crystal & symmetry & system & method & remark & result \\
\hline
CrRh3 & P-6m2 & Cu substituting for Rh (next to 3 Cr and 9 Rh), 1 in 27 & HSE06 & - & substitution energy 0.98 eV \\
Ag5Cu & No. 164 & - & HSE06 & - & electronic density of states near the Fermi level (within about 0.4 eV) 0.215 states/eV per atom \\
Hf3Sc3Mn2Ru4 & No. 139 & - & vdW-DF2 & - & calculated bandgap energy 0.00 eV \\
BaSr2Hf3O9 & No. 123 & - & r²SCAN & - & calculated max. energy gap near EF 4.278 eV; calculated E_LUMO − E_HOMO 4.278 eV \\
YbCo2 & Fd-3m & Ti substituting for Yb, 25% Ti & BEEF-vdW & doubtful; 4f moments left out & electronic density of states near the Fermi level (within about 0.4 eV) 1.146 states/eV per atom; spin polarization near the Fermi level -58.71 %; total magnetization of the cell 8.77 μB; maximum site-projected spin moment 1.379 μB \\
Cu2Sb3 & R-3c & - & PBEsol & - & ΔHf 0.06 eV/atom \\
La3GeS2 (100) surface & No. 71 & 8.5-Å-thick slab & HSE06 & doubtful: it includes the strain energy of another functional's geometry & specific surface energy 1.13 J m-2 \\
TiAgCuAl (110) surface & No. 99 & 6.0-Å-thick slab & r²SCAN & - & average nearest-neighbor distance 2.589 Å; film thickness (nucleus to nucleus) 4.154 Å; shortest interatomic distance d_min 2.446 Å \\
SrAgBi & F-43m & (110) surface, 12.5 Å film & LDA & - & CBM depth below vacuum 3.79 eV \\
LaY3Ga4 & P4/mmm & Pb substituting for Ga, 1 in 16 & HSE06 & - & substitution energy 0.42 eV \\
Sc2Ni6B (111) surface & No. 225 & 4.3-Å-thick slab & PBEsol & - & calculated bandgap energy 0.00 eV \\
Ca2Pd4InSn & No. 164 & neutral Ca-on-Sn antisite (Ca_Sn), 32-atom supercell, elemental reference states & HSE06 & doubtful: it includes the strain energy of another functional's geometry & ΔEf 0.88 eV \\
SrAgBiSe3 & No. 11 & - & PET-MAD-S 1.6 (machine-learned potential) & - & average volume per atom 27.6 Å^3/atom \\
SrMgZnGa2 (100) surface & No. 119 & 8.7-Å-thick slab & LDA & - & E_vac − EF 3.67 eV \\
Ta4VGe3 (101) surface & No. 140 & 11.1-Å-thick slab & r²SCAN+SOC & - & E_vac − EF 4.25 eV \\
MnCoPdAu6 & No. 8 & - & PBEsol & - & ΔHf 0.03 eV/atom \\
SnGe4S2Se3 (11-20) surface & No. 160 & 5.9-Å-thick slab & PBEsol & doubtful: the cells may differ in a second way, such as a distortion that only some of them made, so their differences needn't come from the stated change & ionisation energy 4.70 eV \\
HfSn3S6Se2 & Pm & neutral Sn vacancy (next to 6 S), 24-atom cell & r²SCAN+D3(BJ) & - & average displacement of first-nearest-neighbor atoms away from the defect site -0.327 Å; maximum host-atom displacement Δr_max 2.225 Å \\
K2SBr5Cl & I4mm & - & r²SCAN & - & ΔHf -1.03 eV/atom \\
Ti3AgS6 & No. 163 & Br-on-S substitution (Br_S), 1/24 substitution & r²SCAN+SOC & doubtful: it includes the strain energy of another functional's geometry & substitution energy 0.08 eV \\
Sr2Mg5Ag5 & Pmmm & - & BEEF-vdW & - & electronic density of states near the Fermi level (within about 0.4 eV) 0.509 states/eV per atom \\
Co8Ni2Pt & C2/m & - & r²SCAN & - & volumetric mass density 10.56 g/cc; average nearest-neighbor distance 2.441 Å; unit-cell edge length a 7.917 Å; b lattice parameter 3.589 Å; length of lattice vector c 8.997 Å; conventional-cell β 105.3 deg \\
Na2HfI6 & No. 148 & - & evGW0@r²SCAN & - & calculated bandgap energy 4.39 eV \\
Sr2Ag2In (100) surface & No. 15 & 10.3-Å-thick slab & r²SCAN & - & specific surface energy 0.59 J m-2 \\